Simulation summary

| compound | symmetry | system | theory | remark | result |
|---|---|---|---|---|---|
| RbLi₂BrCl₂ | Immm, #71 | uniaxial strain ε = +1.6% along [010] | r2SCAN+rVV10 | doubtful | directional harmonic mean hole mass ⟨1/mh*⟩⁻¹ 1.456 m0 |
| SrB₂PbO₆ | R-3, #148 | - | LAK | - | directional harmonic mean hole mass ⟨1/mh*⟩⁻¹ 2.416 m0 |
| BaCu₂GeS₄ | I-42m, #121 | - | AK13 | - | directional harmonic mean hole mass ⟨1/mh*⟩⁻¹ 1.255 m0; 50th-percentile optical transition energy 6.414 eV |
| RbKNaP | P6₃mc, #186 | - | r2SCAN meta-GGA | - | directional harmonic mean hole mass ⟨1/mh*⟩⁻¹ 1.107 m0; polycrystalline shear modulus in the Voigt-Reuss-Hill approximation 10.65 GPa; Young's modulus E in the Hill approximation 26.55 GPa; elastic modulus C11 36.91 GPa; elastic modulus C12 11.88 GPa |
| NaCa₂BiO₅ | Immm, #71 | - | AM05 | doubtful | directional harmonic mean hole mass ⟨1/mh*⟩⁻¹ 2.050 m0 |
| C4H12Ag2N4O8Pt | P21/c | at 1 GPa | r2SCAN+D3(BJ) | doubtful | directional harmonic mean hole mass ⟨1/mh*⟩⁻¹ 0.962 m0 |
| Na₂LaSbTe₃S | Pm, #6 | - | r2SCAN meta-GGA | - | directional harmonic mean hole mass ⟨1/mh*⟩⁻¹ 0.494 m0 |
| Li₄Sr₄Bi₃Sb | I4mm, #107 | uniaxial strain ε = -0.75% along [100] | r2SCAN meta-GGA | - | directional harmonic mean hole mass ⟨1/mh*⟩⁻¹ 0.237 m0; strain energy Es 0.316 meV/atom; uniaxial stress (+ tensile, − compressive) -0.470 GPa |
| Cs₆TeSO₈F₂ | F-43m, #216 | - | HSE06 hybrid DFT | doubtful | directional harmonic mean hole mass ⟨1/mh*⟩⁻¹ 4.253 m0 |
| Mg₅ZnSe₃Te₃ | P3m1, #156 | +1.5% equibiaxial strain in (11-20) | GGA-PBEsol | - | directional harmonic mean hole mass ⟨1/mh*⟩⁻¹ 0.387 m0; strain energy Es 2.558 meV/atom; half-trace of the in-plane stress tensor (compression negative) 0.983 GPa |
| Mg₂AlSbN₄ | Pmn2₁, #31 | - | GGA-PBEsol | - | directional harmonic mean hole mass ⟨1/mh*⟩⁻¹ 1.394 m0 |
| Be₃Zn₄S₅Se₂ | R3m, #160 | - | r2SCAN meta-GGA | - | directional harmonic mean hole mass ⟨1/mh*⟩⁻¹ 0.515 m0 |
| ordered Cs₃Ta₀.₅Nb₀.₅Po₄ | P-43m, #215 | - | SCAN | - | directional harmonic mean hole mass ⟨1/mh*⟩⁻¹ 0.919 m0 |
| Ba₂PbO₂S₂ | P2₁/m, #11 | - | GGA-PBEsol | doubtful | directional harmonic mean hole mass ⟨1/mh*⟩⁻¹ 1.151 m0 |
| RbBrCl2 | R-3m | +2% biaxial strain in the (0001) plane | rSCAN | doubtful | directional harmonic mean hole mass ⟨1/mh*⟩⁻¹ 2.410 m0 |
| ordered In₀.₅Al₀.₅BP₂ | I-42m, #121 | - | LAK | - | directional harmonic mean hole mass ⟨1/mh*⟩⁻¹ 0.309 m0 |